{"compound": "ZrTa5Ru8Ga2", "space_group": "No. 10", "method": "r²SCAN", "crystal density [g/cm^3]": 13.19, "mean nearest-neighbor separation [Å]": 2.664, "length of lattice vector a [Å]": 7.625, "unit-cell parameter b [Å]": 4.401, "c-axis length [Å]": 7.722, "lattice parameter β (conventional cell) [degrees]": 109.2}
{"compound": "Cu6HfZr2As6", "space_group": "No. 162", "method": "r²SCAN", "crystal density [g/cm^3]": 7.730, "mean nearest-neighbor separation [Å]": 2.466, "length of lattice vector a [Å]": 6.825, "c-axis length [Å]": 6.346, "mean nearest-neighbour (NN) distance of hafnium for a coordination number of 6 [Å]": 2.745, "mean nearest-neighbour (NN) distance of zirconium for a coordination number of 6 [Å]": 2.768}